| Compound | Space group | System | Functional | Remark | Result |
|---|---|---|---|---|---|
| TaI2Cl2 | Immm | tantalum vacancy, in equilibrium with the phases into which the crystal would decompose | r²SCAN+rVV10 with HSE06 band edges | - | defect formation energy of the +1 charge state for EF at the valence band edge 4.41 eV; defect formation energy of the 0 charge state for EF at the valence band edge 5.00 eV |
| Ti4Mn2N | Fd-3m | neutral titanium vacancy, site 16c at 0 0 0, Ti-rich | DFT-r2SCAN | ends as Mn on Ti's site beside a vacancy of Mn | E_f 1.63 eV |